Calculated properties

Formula & System & Theory & Remark & Result \\
\hline
reaction [CH$_3$][N]1[Si]2[N]([CH$_3$])[C]12[CH$_3$]* → cyclo[C(CH$_3$)(NCH$_3$)N(CH$_3$)Si]* on Co(0001) & - & harmonic transition-state theory on RPBE//rev-vdW-DF2 & further bonds break past the saddle & log10 of the forward rate constant in s⁻¹ (200 °C) -6.9; log10 of the forward rate constant in s⁻¹ (300 °C) -3.9; log10 of the forward rate constant in s⁻¹ (400 °C) -1.8 \\
reaction Hf(NH3)Cp2Cl* → HfCp2Cl* + NH3* on Hf/N-terminated HfN(100) & - & harmonic transition-state theory on rev-vdW-DF2 & this method missed its lab check on barriers & log10 of the forward rate constant in s⁻¹ (200 °C) 7.7; log10 of the forward rate constant in s⁻¹ (300 °C) 8.7; log10 of the forward rate constant in s⁻¹ (400 °C) 9.4; log10 of the backward rate constant in s⁻¹ (300 °C, per site at unit coverages) -5.5 \\
HCOOH(a) → HCO(a) + OH(a) on Ru(0001) precovered with 4.9 × 10¹⁴ C$_2$H$_5$/cm² & 1.02 nm² of surface per periodic cell & harmonic transition-state theory on rev-vdW-DF2 & this method missed its lab check on clean surfaces' barriers; the layer has a lower arrangement that the search missed; the search may have missed a lower arrangement of the layer & log10 of the forward rate constant in s⁻¹ (200 °C) 9.1; log10 of the forward rate constant in s⁻¹ (300 °C) 9.6; log10 of the forward rate constant in s⁻¹ (400 °C) 10.0; log10 of the backward rate constant in s⁻¹ (300 °C, per site at unit coverages) 6.9 \\
adsorbed CH$_2$CHC → adsorbed CHCHC + adsorbed H on η2-CuAl(001) with Al/Cu termination, lattice axes labelled so that b < c < a & - & harmonic transition-state theory on optB88-vdW//rev-vdW-DF2 & the same calculation in rev-vdW-DF2 missed its lab check on barriers & log10 of the forward rate constant in s⁻¹ (200 °C) -1.4; log10 of the forward rate constant in s⁻¹ (300 °C) 1.1; log10 of the forward rate constant in s⁻¹ (400 °C) 2.9; log10 of the backward rate constant in s⁻¹ (300 °C, per site at unit coverages) 4.4 \\
the reaction Al(CH3)3Cl* → Al(CH3)2Cl* + CH3* on Al-terminated NiAl(100) & - & harmonic transition-state theory on optB88-vdW//rev-vdW-DF2 & the same calculation in rev-vdW-DF2 missed its lab check on barriers; a bond is so stretched that an adsorbate may be little more than its pieces & log10 of the forward rate constant in s⁻¹ (200 °C) 11.1; log10 of the forward rate constant in s⁻¹ (300 °C) 11.3; log10 of the forward rate constant in s⁻¹ (400 °C) 11.4 \\
the reaction Mo(NH3)(PF3)2* → Mo(NH3)(PF3)* + PF3* on Mo/N-terminated β-Mo2N(001) & - & harmonic transition-state theory on r2SCAN+rVV10//rev-vdW-DF2 & the same calculation in rev-vdW-DF2 missed its lab check on barriers; the path may rise further; only an estimate, as no saddle converged; further bonds break past the saddle & log10 of the forward rate constant in s⁻¹ (200 °C) 6.8; log10 of the forward rate constant in s⁻¹ (300 °C) 8.2; log10 of the forward rate constant in s⁻¹ (400 °C) 9.2; log10 of the backward rate constant in s⁻¹ (300 °C, per site at unit coverages) 13.1 \\
reaction Al(EtCp)I* → Al(EtCp)* + I* on Al/Co-terminated CoAl(110) & - & harmonic transition-state theory on r2SCAN+rVV10//rev-vdW-DF2 & the same calculation in rev-vdW-DF2 missed its lab check on barriers; an adsorbate's ring lies on the surface, and has nearly left its metal; an earlier saddle may be higher; the slab's lower magnetic state isn't used & log10 of the forward rate constant in s⁻¹ (200 °C) 5.6; log10 of the forward rate constant in s⁻¹ (300 °C) 6.7; log10 of the forward rate constant in s⁻¹ (400 °C) 7.5 \\
CH$_3$CHCHCH$_2$(ads) → CH$_2$CHCHCH$_2$(ads) + H(ads) on the Ir(100) surface & - & harmonic transition-state theory on RPBE//rev-vdW-DF2 & - & log10 of the forward rate constant in s⁻¹ (200 °C) 7.9; log10 of the forward rate constant in s⁻¹ (300 °C) 8.7; log10 of the forward rate constant in s⁻¹ (400 °C) 9.2; log10 of the backward rate constant in s⁻¹ (300 °C, per site at unit coverages) 4.4 \\
reaction HfCp2Cl2* + Si* → HfCp2Cl* + SiCl* on Si-terminated HfSi(210) (axes b < c < a) & - & harmonic transition-state theory on rev-vdW-DF2 & this method missed its lab check on barriers; only an estimate, as no saddle converged & log10 of the forward rate constant in s⁻¹ (200 °C, per site at unit coverages) 6.0; log10 of the forward rate constant in s⁻¹ (300 °C, per site at unit coverages) 7.1; log10 of the forward rate constant in s⁻¹ (400 °C, per site at unit coverages) 7.8; log10 of the backward rate constant in s⁻¹ (300 °C, per site at unit coverages) 11.0 \\
reaction Al(CH3CH(CH2)CH3)(N(CH3)2)* → Al(N(CH3)2)* + CH3CH(CH2)CH3* on Al-terminated D023-ZrAl3(110) & - & harmonic transition-state theory on rev-vdW-DF2 & this method missed its lab check on barriers & log10 of the forward rate constant in s⁻¹ (200 °C) 4.1; log10 of the forward rate constant in s⁻¹ (300 °C) 5.6; log10 of the forward rate constant in s⁻¹ (400 °C) 6.7; log10 of the backward rate constant in s⁻¹ (300 °C, per site at unit coverages) 10.6 \\
SiH$_3$CH$_3$* dissociation to SiH$_2$CH$_3$* and H* on CH$_3$CH(CH$_3$)O-precovered (4.4 nm⁻²), Si-terminated C54-TiSi$_2$(111) & 1.36 nm² of surface per periodic cell & harmonic transition-state theory on optB88-vdW//rev-vdW-DF2 & the same calculation in rev-vdW-DF2 missed its lab check on clean surfaces' barriers; the surface itself rearranges; the layer rearranges into a lower form than its reference; an adsorbed state may be short-lived; the layer has a lower arrangement that the search missed; the saddle has no imaginary mode on a rigid slab; counts from the reactant's rearranged layer; the top may be too high, as its layer is in a higher form than the reactant's; the search may have missed a lower arrangement of the layer; may be too fast, as any rise to the separated fragments isn't counted; a reactant or product has no intact minimum & log10 of the forward rate constant in s⁻¹ (200 °C) -3.3; log10 of the forward rate constant in s⁻¹ (300 °C) -1.1; log10 of the forward rate constant in s⁻¹ (400 °C) 0.5 \\
the reaction Rh(Me-amd)(CO)2* → Rh(CH3NC(CH3)NCH2)(CO)2* + H* on Rh(111) precovered with 1.9 Me-amd per nm² & 1.57 nm² cell, Me-amd: N,N'-dimethylacetamidinate & harmonic transition-state theory on optB88-vdW//rev-vdW-DF2 & the same calculation in rev-vdW-DF2 missed its lab check on clean surfaces' barriers; may be too fast, as any rise to the separated fragments isn't counted & log10 of the forward rate constant in s⁻¹ (200 °C) 4.0; log10 of the forward rate constant in s⁻¹ (300 °C) 5.2; log10 of the forward rate constant in s⁻¹ (400 °C) 6.1; log10 of the reaction probability per collision from the gas (300 °C, if the layer doesn't block it) 0.0 \\